Calculated properties

compound, system, theory, remark, energy difference from the polar phase [meV per 10-atom cell]
"CuLaP2S6 monolayer, CuInP2S6 structure type", "in a form with the mobile ion in the middle plane, moved towards the phosphorus, on the polar form's lattice", DFT-r2SCAN, not checked against measurements, 246.11